First-principles data

[DFT-HSE06] BaZrO3 [R-3c], Ta substituting for Zr, 1 in 6 (remark: doubtful): net μ_spin per cell = 0.500 μB, maximum local spin moment = 0.146 μB
[PBEsol+D3(BJ)] AgBSe2 [P1, triclinic], substitutional Sb impurity at the Se site (Sb_Se) (site 2 of 4), 1/16 substitution: net μ_spin per cell = 1 μB
[DFT-r2SCAN] Fe4NiGa2 [R-3m, rhombohedral], neutral interstitial C atom (C_i), 28 atoms/cell (remark: doubtful): net μ_spin per cell = 38.96 μB
[DFT-r2SCAN] Ba2UCu2S5 [C2/m, monoclinic], neutral Ba vacancy (V_Ba), 30 atoms/cell (remark: doubtful: the moment doesn't fit the electron count, so bands are partly filled on this k-mesh): net μ_spin per cell = 4.105 μB, maximum local spin moment = 1.583 μB
[DFT (LDA)] NaTlS3 [Cm, monoclinic], substitutional As impurity at the S site (As_S) (next to 2 S), 1/18 substitution: net μ_spin per cell = 1 μB, maximum local spin moment = 0.503 μB
[DFT-PBEsol] Mg3CdZn2Se6 [Cm], neutral Mg vacancy (site 3 of 3), 36-atom cell (remark: doubtful: the moment doesn't fit the electron count, so bands are partly filled on this k-mesh): net μ_spin per cell = 1.254 μB, maximum local spin moment = 0.161 μB
[DFT-HSE06] Rb4CdP2 [R-3m, rhombohedral], substitutional Si impurity at the P site (Si_P), 1/8 substitution: net μ_spin per cell = 1 μB, maximum local spin moment = 0.192 μB
[DFT-r2SCAN] manganese carbonate [P2/c, monoclinic], neutral Mn vacancy (V_Mn), 40 atoms/cell (remark: not the ground state): net μ_spin per cell = 33 μB, maximum local spin moment = 4.420 μB
[r²SCAN+rVV10] lithium manganese phosphate [Cmcm, orthorhombic], neutral P vacancy (V_P), 28 atoms/cell (remark: not the ground state): net μ_spin per cell = 15 μB, maximum local spin moment = 3.325 μB
[BEEF-vdW] hexagonal magnesium boron nitride, substitutional W impurity at the Mg site (W_Mg) (3-fold site), 1/24 substitution (remark: doubtful: the moment doesn't fit the electron count, so bands are partly filled on this k-mesh): net μ_spin per cell = 1 μB, maximum local spin moment = 0.702 μB
[rVV10] ordered GaTeBr0.5I0.5 [Cm, monoclinic], neutral Te-on-I antisite (Te_I), 36 atoms/cell: net μ_spin per cell = 1 μB, maximum local spin moment = 0.339 μB
[DFT-PBEsol] Na2MnGeO4 [Pc, monoclinic], neutral Na vacancy (V_Na) (site 1 of 2), 32 atoms/cell: net μ_spin per cell = 19 μB, maximum local spin moment = 3.883 μB